Computed values

## GaNb₄Te₄Se₄ (F4̄3m, no. 216)
r2SCAN+rVV10 results
E_form: -0.8 eV per atom

## Tl₂WCl₆ (I4/mmm, no. 139)
r2SCAN+U+rVV10 results
effective mass of electrons: 1.60 mₑ

## Ti₂Ir₂In (P4/mbm, no. 127)
r²SCAN results
R(450 nm): 55 %
R(550 nm): 58 %
R(633 nm): 57 %
R(650 nm): 56 %

## Cu₃VTe₃S (R3m, no. 160)
r²SCAN results
modulus of rigidity (G): 23.1 GPa
Young's modulus: 57.5 GPa
lateral contraction ratio ν: 0.25
density: 5.65 g/cm^3
bulk modulus −V(∂P/∂V): 37.5 GPa
Ranganathan–Ostoja-Starzewski anisotropy index: 0.07

## Bi₂MgRuO₆ (P2₁/c, no. 14)
r²SCAN results
T_N: 41 K
mean-field transition temperature T_MF: 58 K
T_CW: -32 K
width of the magnon spectrum: 23 meV
fastest spin-wave speed: 8.6 km s⁻¹
magnon velocity (minimum): 3.7 km s⁻¹

## LiTlMnI4 (I-4)
HSE06 results
theoretical E_g^dir: 3.81 eV
theoretical E_gap with SO coupling: 3.30 eV

## HfTi₄In₃ (P4/mmm, no. 123)
r²SCAN results
Hf–In nearest-neighbor distance: 2.97 Å
distance between nearest indium atoms: 2.97 Å
distance between nearest titanium atoms: 2.97 Å

## RbAcTiS₄ (P2₁/m, no. 11)
r2SCAN+rVV10 shifted to the HSE06 gap results
photon energy hν at the 1 per micron onset of direct absorption: 3.45 eV
theoretical absorption onset energy minus bandgap: 0.22 eV
photon energy hν at the 10 per micron onset of direct absorption: 3.66 eV
α at 589 nm (direct transitions only): 0.00 per μm
ideal solar cell efficiency for a 0.5 μm thick absorber with direct absorption only: 1.4 %

## Cs₂MgVCl₆ (P3̄m1, no. 164)
r2SCAN+U+rVV10 results
cesium electric field gradient (V_zz): 3.56 ×10²¹ V/m²
Cs-site field-gradient asymmetry parameter: 0.00
magnitude of C_Q(Cs): 0.296 MHz
highest-frequency Cs NQR line: 0.063 MHz
magnesium electric field gradient (V_zz): -0.27 ×10²¹ V/m²
Mg-site field-gradient asymmetry parameter: 0.00

## SmH₂I (R3̄m, no. 166)
r2SCAN+rVV10 results
effective mass of electrons: 1.00 mₑ

## CaCu (R3̄m, no. 166)
r2SCAN+rVV10 results
spectral position of the reflectivity minimum: 410 nm
reflectance R(λ_dip): 37 %

## Sr₂Rh₄SbAs₃ (P4̄m2, no. 115)
r²SCAN results
DOS(E_F) (with SOC): 0.53 per eV per atom